First-principles data

## a-Zn2SiO4, reaction Si-O + HF → Si-F + H-O of one molecule with one Si-O bond, at one 1.63 Å bond picked as typical, with the attacked Si bonded to 4 O, and the leaving O to 1 Si and 2 Zn at angles of 122° and 129° to the bond, with the molecule beside it, before it reacts
r²SCAN+rVV10 results
remark: a learned potential made the glass; other bonds change too; the molecule is no longer intact at the start
Bader atomic charge Q of the attacked silicon centre: 3.24 e
net Bader charge on the departing O: -1.38 e
QTAIM charge of the molecule's F atom: -0.84 e
q_Bader(transferred H): 0.63 e

## SiO2(101) surface (α-cristobalite) bearing 4.9 OH/nm² as single silanols, reaction O-MoCl4* + GeH4 → O-MoHCl3* + GeH3Cl (ligand swap with a co-reactant; following O-H* + MoCl5 → O-MoCl4* + HCl; the grafted Mo is bonded to one O of the surface), 1.63 nm² cell
r²SCAN+rVV10 results
remark: not checked against measurements
adsorption energy of the reactant before it reacts (negative values mean binding): -0.17 eV
energy of the separated products relative to the separated reactants: 0.39 eV
ΔE_rxn from the separated reactants to the adsorbed products, prior to desorption: -0.22 eV
E_des (product): 0.61 eV

## gaseous Zr(NH2)2(NMe2)2⁻, doublet, anion of: diamidobis(dimethylamido)zirconium
ωB97X-D3(BJ) results
remark: more diffuse functions might bind the anion more; the ion is at best metastable
stockholder (Hirshfeld) charge on Zr: 0.45 e
stockholder (Hirshfeld) charge on each amido group: -0.34 e
Hirshfeld charge on each NMe2 ligand: -0.39 e
Hirshfeld ρ_s(Zr): 0.76
Hirshfeld spin population per amido ligand: 0.05
Hirshfeld spin on each dimethylamide ligand: 0.07

## EtCpH adsorbed on Ni-terminated δ-Ni2Si(100) (axes b < a < c), EtCpH: 1-ethylcyclopentadiene
optB88-vdW//rev-vdW-DF2 results
remark: the same calculation in rev-vdW-DF2 missed its lab check
adsorption energy (negative values indicate binding): -2.19 eV
ΔE_form (ref. CH4(g) and H2(g)): 4.89 eV